DFT results

Task: estimate the HSE result for BrF6Rb (R-3m) (on the lattice of KBrF6).
Answer: calculated smallest valence-to-conduction band gap at the same k-point 5.369 eV